DFT results

* FeRu2V in Fm-3m, No. 225: DFT-LDA magnetic moment per atom 0.96 Bohr magnetons per atom
* Cd6Se7Sn2Te in Pm, No. 6: GGA-PBEsol D_calc 6.917 g/cm3, nearest-neighbor distance averaged over all atoms 2.825 Å, a 9.921 Å, unit-cell parameter b 4.099 Å, c 9.970 Å, angle β between the conventional lattice vectors a and c 109.5 deg
* Al4As3Sb in Cm: GGA-PBEsol (remark: doubtful) ⟨ε∞⟩ 10.36, long-wavelength index of refraction (isotropic average) 3.219
* Co2GeMn in Fm-3m, No. 225: r2SCAN meta-GGA electronic density of states near the Fermi level (within about 0.2 eV) 0.317 states/eV per atom, avg. Fermi velocity vF 5.422 10⁵ m/s, electron spin polarization in an energy window around EF 80.11 %, largest on-site spin moment 3.173 μB [measured: ordered moment 3.6 μB (L21, for Mn)]
* CdMn4O8 in C2/m, No. 12: revPBE largest on-site spin moment 3.780 μB
* ordered Ge0.75Sn0.25 in Fm-3m, No. 225, cell parameters taken from Ni3Sn: DFT-LDA electronic density of states near the Fermi level (within about 0.2 eV) 0.407 states/eV per atom, avg. Fermi velocity vF 14.91 10⁵ m/s
* MnO6Sr2Ti in Fm-3m, No. 225: PBE+U (remark: not the ground state) magnetic moment per atom 0.30 Bohr magnetons per atom
* RuTl3 in P42/mnm: GGA-PBEsol mean atomic volume 23.5 Å³ per atom